Computed values

With HSE12, we obtain for Ag2Pd3Zn in P4/mmm (remark: doubtful: it relaxed to a cell whose proportions differ from the given one's by over 8%) a bulk elastic modulus of 127 GPa.